{"formula": "hydroxylated α-cristobalite SiO2(101) with 4.9 single silanols per nm²", "case": "reaction O-SiMe2(NMe2)* + NH2 → O-SiMe(NMe2)(CH2)* + NH3 (hydrogen abstraction by a radical; following O-H* + SiMe2(NMe2)2 → O-SiMe2(NMe2)* + HNMe2; the grafted Si is bonded to one O of the surface), surface cell area 1.63 nm²", "xc": "ωB97M-V//r2SCAN+rVV10", "remark": "not checked against measurements", "pre-reaction adsorption energy, negative when bound [eV]": -0.21, "reaction energy with both reactants and products at infinite separation [eV]": -0.27, "ΔE_rxn from the separated reactants to the adsorbed products, prior to desorption [eV]": -0.40, "desorption energy of the volatile product [eV]": 0.13}
{"formula": "Si(100)-(2×1), with one H on each dimer atom", "case": "reaction Si-H* + AlMe2(OiPr) → Si-Me* + AlHMe(OiPr) (ligand's swap with surface hydrogen), 1.18 nm² cell", "xc": "RPBE//r2SCAN+rVV10", "remark": "not checked against measurements", "reactant E_ad (negative for exothermic adsorption) [eV]": 0.40, "E_rxn (non-interacting reactants to non-interacting products) [eV]": 0.10, "energy of the adsorbed products relative to the separated reactants, prior to desorption [eV]": 0.40, "energy of desorption of the volatile reaction product [eV]": -0.30}